DFT results

We ran G0W0@r2SCAN on SrPb4SeS4 [I4/m, tetragonal] (start: r²SCAN, carriers: holes) and found that its G0W0 hole effective mass along the lightest direction is 0.32 m0, its G₀W₀ quasiparticle hole mass in the direction of largest mass is 0.59 m0, its assured DOS mass md* for holes from G₀W₀ is 2.15 m0, its G0W0 Fermi surface complexity factor for holes is 10.2 and its assured hole complexity factor (G0W0) is 10.2.
We ran r2SCAN on a (10-1) slab of Ti6CN5 [C2/m, monoclinic] and found that its workfunction is 2.94 eV.